With transition-state theory with Eckart tunneling on ωB97M-V//ωB97X-D3(BJ), we obtain for the gas-phase reaction WCl5 + Si(OH)(OSiH3)3 → W(OSi(OSiH3)3)Cl4 + HCl (second reactant: a molecular model of a lone silanol; surface modeled: silica) (remark: not checked against measurements; overstated, as the saddle lies below the reactants; strong spin-orbit coupling is left out) a log₁₀[k∞(100 °C)/(cm³ molec⁻¹ s⁻¹)] of -15.0, a log₁₀[k∞(200 °C)/(cm³ molec⁻¹ s⁻¹)] of -15.4, a log₁₀[k∞(300 °C)/(cm³ molec⁻¹ s⁻¹)] of -15.6 and a log₁₀[k∞(400 °C)/(cm³ molec⁻¹ s⁻¹)] of -15.7.

With transition-state theory with Eckart tunneling on r²SCAN-D4//ωB97X-D3(BJ), we obtain for the protolytic ligand substitution of MoCl₅(g) with CH₃CH(CH₃)OH(g) that produces Mo(CH₃CH(CH₃)O)Cl₄(g) and releases HCl(g) (remark: the same calculation in ωB97M-V missed its lab check on rates) a log₁₀[k∞(100 °C)/(cm³ molec⁻¹ s⁻¹)] of -13.1, a log₁₀[k∞(200 °C)/(cm³ molec⁻¹ s⁻¹)] of -13.7, a log₁₀[k∞(300 °C)/(cm³ molec⁻¹ s⁻¹)] of -14.0 and a log₁₀[k∞(400 °C)/(cm³ molec⁻¹ s⁻¹)] of -14.2.

Calculations on the protonolysis reaction MoO₂Cl₂(g) + H₂O₂(g) → MoO₂(OOH)Cl(g) + HCl(g) with transition-state theory with Eckart tunneling on PBE0-D3(BJ)//ωB97X-D3(BJ) (remark: the same calculation in ωB97M-V missed its lab check on rates) yield a log₁₀[k∞(100 °C)/(cm³ molec⁻¹ s⁻¹)] of -20.9, a log₁₀[k∞(200 °C)/(cm³ molec⁻¹ s⁻¹)] of -19.6, a log₁₀[k∞(300 °C)/(cm³ molec⁻¹ s⁻¹)] of -18.6 and a log₁₀[k∞(400 °C)/(cm³ molec⁻¹ s⁻¹)] of -18.0.

Calculations on RhCl(PF₃) + CH₄ → RhH(CH₃)Cl(PF₃) (gas phase, oxidative addition) with transition-state theory with Eckart tunneling on CCSD(T)//ωB97X-D3(BJ) (remark: the same calculation in ωB97M-V missed its lab check on rates; needs a change of spin, so may be far slower; may be far slower at low pressure; its basis overbinds saddles with such heavy atoms, so the barrier is probably too low) yield a log10 k (k in cm³ molecule⁻¹ s⁻¹, 100 °C, singlet path, high-pressure limit) of -10.8, a log10 k (k in cm³ molecule⁻¹ s⁻¹, 200 °C, singlet path, high-pressure limit) of -11.3, a log10 k (k in cm³ molecule⁻¹ s⁻¹, 300 °C, singlet path, high-pressure limit) of -11.5 and a log10 k (k in cm³ molecule⁻¹ s⁻¹, 400 °C, singlet path, high-pressure limit) of -11.6.

With transition-state theory with Eckart tunneling on ωB97M-V//ωB97X-D3(BJ), we obtain for the gas-phase ligand exchange Rh(C2H4)2Cp + Al(CH3)3 → Rh(C2H4)2(CH3) + Al(CH3)2Cp (remark: not checked against measurements) a log₁₀[k∞(100 °C)/(cm³ molec⁻¹ s⁻¹)] of -28.7, a log₁₀[k∞(200 °C)/(cm³ molec⁻¹ s⁻¹)] of -26.1, a log₁₀[k∞(300 °C)/(cm³ molec⁻¹ s⁻¹)] of -24.3 and a log₁₀[k∞(400 °C)/(cm³ molec⁻¹ s⁻¹)] of -23.1.

With transition-state theory with Eckart tunneling on PBE0-D3(BJ)//ωB97X-D3(BJ), we obtain for vapor-phase H₂O addition to MoO₂F₂ producing MoO(OH)₂F₂ (remark: not checked against measurements; may be far slower at low pressure) a log₁₀[k∞(100 °C)/(cm³ molec⁻¹ s⁻¹)] of -20.8, a log₁₀[k∞(200 °C)/(cm³ molec⁻¹ s⁻¹)] of -19.4, a log₁₀[k∞(300 °C)/(cm³ molec⁻¹ s⁻¹)] of -18.4 and a log₁₀[k∞(400 °C)/(cm³ molec⁻¹ s⁻¹)] of -17.7.

With transition-state theory with Eckart tunneling on PW6B95-D3(BJ)//ωB97X-D3(BJ), we obtain for gas-phase abstraction from SiH₃N(CH₃)₂ by CH₃ to form SiH₂N(CH₃)₂ and CH₄ a log₁₀[k∞(100 °C)/(cm³ molec⁻¹ s⁻¹)] of -15.0, a log₁₀[k∞(200 °C)/(cm³ molec⁻¹ s⁻¹)] of -14.5, a log₁₀[k∞(300 °C)/(cm³ molec⁻¹ s⁻¹)] of -14.1 and a log₁₀[k∞(400 °C)/(cm³ molec⁻¹ s⁻¹)] of -13.8.

With transition-state theory with Eckart tunneling on r²SCAN-D4//ωB97X-D3(BJ), we obtain for the gas-phase abstraction Ni(acac)2 + CH3 → Ni(CH3C(O)CHC(CH2)O)(acac) + CH4 (acac: acetylacetonate) (remark: not checked against measurements; a ground state's spin is unsure) a log₁₀[k∞(100 °C)/(cm³ molec⁻¹ s⁻¹)] of -16.0, a log₁₀[k∞(200 °C)/(cm³ molec⁻¹ s⁻¹)] of -15.6, a log₁₀[k∞(300 °C)/(cm³ molec⁻¹ s⁻¹)] of -15.2 and a log₁₀[k∞(400 °C)/(cm³ molec⁻¹ s⁻¹)] of -14.9.

Calculations on the gas-phase reaction CH3CH2OH + cyclo[OSiH2OSiH2] → CH3CH2OSiH2OSiH2OH (second reactant: a molecular model of a siloxane ring of two Si; surface modeled: silica) with transition-state theory with Eckart tunneling on r²SCAN-D4//ωB97X-D3(BJ) (remark: not checked against measurements) yield a log₁₀[k∞(100 °C)/(cm³ molec⁻¹ s⁻¹)] of -16.7, a log₁₀[k∞(200 °C)/(cm³ molec⁻¹ s⁻¹)] of -16.3, a log₁₀[k∞(300 °C)/(cm³ molec⁻¹ s⁻¹)] of -15.9 and a log₁₀[k∞(400 °C)/(cm³ molec⁻¹ s⁻¹)] of -15.7.

Calculations on the gas-phase silylation IrCl3 + Si2H6 → Ir(SiH3)Cl2 + SiH3Cl with transition-state theory with Eckart tunneling on ωB97M-V//ωB97X-D3(BJ) (remark: not checked against measurements; overstated, as the saddle lies below the reactants; strong spin-orbit coupling is left out) yield a log₁₀[k∞(100 °C)/(cm³ molec⁻¹ s⁻¹)] of -9.5, a log₁₀[k∞(200 °C)/(cm³ molec⁻¹ s⁻¹)] of -9.9, a log₁₀[k∞(300 °C)/(cm³ molec⁻¹ s⁻¹)] of -10.6 and a log₁₀[k∞(400 °C)/(cm³ molec⁻¹ s⁻¹)] of -11.1.

With transition-state theory with Eckart tunneling on ωB97M-V//ωB97X-D3(BJ), we obtain for the gas-phase reaction MoO2Br2 + Si(OH)(OSiH3)3 → MoO2(OH)Br + SiBr(OSiH3)3 (second reactant: a molecular model of a lone silanol; surface modeled: silica) (remark: not checked against measurements) a log₁₀[k∞(100 °C)/(cm³ molec⁻¹ s⁻¹)] of -28.1, a log₁₀[k∞(200 °C)/(cm³ molec⁻¹ s⁻¹)] of -25.8, a log₁₀[k∞(300 °C)/(cm³ molec⁻¹ s⁻¹)] of -24.3 and a log₁₀[k∞(400 °C)/(cm³ molec⁻¹ s⁻¹)] of -23.1.

With transition-state theory with Eckart tunneling on ωB97M-V//ωB97X-D3(BJ), we obtain for the bimolecular gas-phase abstraction step H + MoCl₄ → MoCl₃ + HCl (remark: not checked against measurements; overstated, as the saddle lies below the reactants) a log₁₀[k∞(100 °C)/(cm³ molec⁻¹ s⁻¹)] of -9.8, a log₁₀[k∞(200 °C)/(cm³ molec⁻¹ s⁻¹)] of -10.0, a log₁₀[k∞(300 °C)/(cm³ molec⁻¹ s⁻¹)] of -10.0 and a log₁₀[k∞(400 °C)/(cm³ molec⁻¹ s⁻¹)] of -10.1.